With DFT (r2SCAN), we obtain for Cr3Ta2Si (10-11) [P63/mmc, no. 194] (non-spin-polarized) a surface energy γ of 3.4 J/m2.
With r2SCAN+rVV10, we obtain for the (010) surface of InNbO4 [P2/c] a surface energy γ of 1.1 J/m2.
Calculations on Ga7Ag8SbO16 (01-15) [R-3m, no. 166] with DFT (r2SCAN) yield a surface energy γ of 0.6 J/m2.
With r2SCAN+U, we obtain for Ni3Zn4HgMg24O32 (001) [I4/mmm, no. 139] a surface energy γ of 1.0 J/m2.
With DFT (r2SCAN), we obtain for the (11-21) surface of BaGe4O9 [P321] a surface energy γ of 0.9 J/m2.
Calculations on OsAc2O6 (100) [P21/c, no. 14] with r2SCAN+rVV10 yield a surface energy γ of 0.9 J/m2.
Calculations on Zn16Si16Sb31As (110) [C2, no. 5] with DFT (r2SCAN) (remark: may be polar) yield a surface energy γ of 0.7 J/m2.
Calculations on CuIrHf (201) [Cmcm, no. 63] with DFT (r2SCAN) yield a surface energy γ of 2.3 J/m2.
With DFT (r2SCAN), we obtain for the (12-32) surface of Cd3IrO6 [R-3] (remark: may be polar) a surface energy γ of 1.0 J/m2.
Calculations on the (107) surface of Nb5W4 [I4/mmm] with DFT (r2SCAN) yield a surface energy γ of 3.0 J/m2.
With r2SCAN+rVV10, we obtain for IrNiSb6 (100) [C2/m, no. 12] (non-spin-polarized) a surface energy γ of 0.9 J/m2.
Calculations on AlNi2Tb2 (112) [Immm, no. 71] (non-spin-polarized) with DFT (r2SCAN) yield a surface energy γ of 1.3 J/m2.
With DFT (r2SCAN), we obtain for Chevrel-phase Mo6LaSe8 (01-12) a surface energy γ of 0.6 J/m2.
Calculations on ErTlTe2 (0001) [R-3m, no. 166] with r2SCAN+rVV10 yield a surface energy γ of 0.3 J/m2.
Calculations on PbBa2B6O12 (10-17) [R-3, no. 148] with DFT (r2SCAN) yield a surface energy γ of 0.3 J/m2.
With DFT (r2SCAN), we obtain for Ca2BaI6 (11-20) [P-31m, no. 162] a surface energy γ of 0.2 J/m2.
Calculations on SnCdCu2Te2S2 (010) [Fmm2, no. 42] with DFT (r2SCAN) yield a surface energy γ of 0.3 J/m2.
Calculations on Heusler MnRh2Ge (211) with DFT (r2SCAN) yield a surface energy γ of 1.8 J/m2.
With DFT (r2SCAN), we obtain for Cu18ScSr17P18 (01-11) [P-3m1, no. 164] a surface energy γ of 1.0 J/m2.
Calculations on Pt5Sc3 (10-11) [P-62m, no. 189] with DFT (r2SCAN) yield a surface energy γ of 1.5 J/m2.
With DFT (r2SCAN), we obtain for AlGa2Sb3 (100) [I-4m2, no. 119] a surface energy γ of 0.6 J/m2.
With r2SCAN+rVV10, we obtain for AlB2-type NbB2 (10-11) a surface energy γ of 2.1 J/m2.
With r2SCAN+rVV10, we obtain for ordered Mg0.2Cd0.8Te (10-11) [P3m1, no. 156] (remark: perhaps lowered by a distortion) a surface energy γ of 0.4 J/m2.
With DFT (r2SCAN), we obtain for ZrBaN2 (001) [P4/nmm, no. 129] a surface energy γ of 0.6 J/m2.